Simulation summary

## InAlSe3, neutral Se monovacancy (VSe) (next to 1 Al) in a sheet, 45-atom simulation cell
HISS results
remark: doubtful
ionization potential: 6.90 eV

## ordered BiSbS1.5Te1.5 [Pm, No. 6], isolated sheet, 2L
HSEsol+SOC results
remark: doubtful
ionization potential: 5.32 eV

## dehydroxylated pyrophyllite (Al2Si4O11) [P-1], sheet, 2 layers
rVV10 results
ionization potential: 7.07 eV

## Mo3S5Te, P replacing S (PS) (site 3 of 5) in a sheet, substituted fraction x = 1/15
r²SCAN results
remark: doubtful
ionization potential: 5.38 eV

## BeZnGe2As4(100) surface [I-4, No. 82], 11.0 Å thick film
r2SCAN+D3(BJ)-ATM results
ionization potential: 5.29 eV

## PtS2, neutral Pt on the S site (PtS) in a sheet, 36-atom simulation cell
GGA-PBEsol results
remark: doubtful
ionization potential: 6.11 eV

## ZrSnS4, sheet
optPBE-vdW results
ionization potential: 6.83 eV

## ordered InTe0.5S0.5, neutral Te monovacancy (VTe) in a sheet, 36-atom simulation cell
r²SCAN results
remark: doubtful
ionization potential: 5.96 eV